Simulation summary

Pt2PdNiSi4 (space group Pm)
functional: SevenNet-0 (machine-learned potential)
formation energy from the elements: -0.6 eV/atom